DFT results

Crystal	Space group	System	Functional	Volume [Å³ per atom]
LuNixRh1−xO3 (x = 0.25)	P21/c, #14	random substitutional alloy	r2SCAN+U	11.0
MgGa2V3O8	C2/m, #12	-	r2SCAN+U	10.4